Computed values

| formula | space group | case | theory | result |
|---|---|---|---|---|
| bismuth magnesium oxide Bi₄MgO₈ | P-1, triclinic | - | DFT (r2SCAN) | bulk modulus 88 GPa |
| Hg₃Cd₈MoTe₈Se₄ | Cm, monoclinic | - | r²SCAN+rVV10 | density 6.29 g/cm³; energy above competing phases 154 meV/atom; cohesive energy 2.40 eV/atom |
| Ba₃(AsO₄)₂ | R-3m, rhombohedral | - | hybrid DFT (HSE06) | calculated least direct gap 6.49 eV |
| KB4C2N3 | Amm2 | neutral N vacancy, N-rich | DFT (r2SCAN) | formation energy 6.92 eV |
| hafnium zirconium nitride HfZr₄N₆ | Cmcm, orthorhombic | - | DFT (r2SCAN) | magnetic moment 0.00 μB per atom |
| Na₂ZnGeO₄ | I-4, tetragonal | - | DFT (r2SCAN) | magnetic moment 0.00 μB per atom |
| aluminum oxide Al₂O₃ | P-1, triclinic | (0 1 1)-oriented surface | DFT (r2SCAN) | ionization energy 7.27 eV |
| SrFeO4 | P21/c | - | r²SCANh | calculated band gap 2.73 eV |
| strontium yttrium zirconium nitride SrY₂Zr₆N₉ | R-3m, rhombohedral | - | DFT (r2SCAN) | formation energy -1.86 eV per atom |
| Cd₄Te₃Se | I-42m, tetragonal | pair: Se Te | a learned potential, in random cells that it relaxed and DFT didn't | ordering energy by a learned potential, in cells that it relaxed and DFT didn't 2 meV per atom |
| Cr₃Ir₂Au₂ intermetallic | P4/mmm, tetragonal | - | DFT (r2SCAN) | bulk modulus 179 GPa |
| cobalt gallium aluminum oxide CoGaAl₂O₆ | Pc, monoclinic | - | DFT (r2SCAN) | density 5.27 g/cm³; energy above competing phases 24 meV/atom; cohesive energy 5.66 eV/atom |
| Sn₁₂Ge₁₁OsO₄₈ | Cmmm, orthorhombic | - | B3LYP | calculated band gap with spin-orbit coupling 1.76 eV; density 6.68 g/cm³; energy above competing phases 79 meV/atom |
| cesium hafnium tantalum nitride CsHf₅Ta₂N₈ | P-6m2, hexagonal | - | DFT (r2SCAN) | shear modulus 117 GPa; Young's modulus 296 GPa |
| CuBS₂ | Pna2₁, orthorhombic | - | r²SCAN+rVV10 | density 4.11 g/cm³; energy above competing phases -20 meV/atom; cohesive energy 4.61 eV/atom |
| Hg2CdSe3 | Cc | - | r²SCAN+rVV10 | bulk modulus 53 GPa |